Simulation summary

According to DFT (r2SCAN), O on Se's site next to a vacancy of Se in 2H-WSe2 (P63/mmc) has a transition level above valence band (0/-1) of 0.96 eV.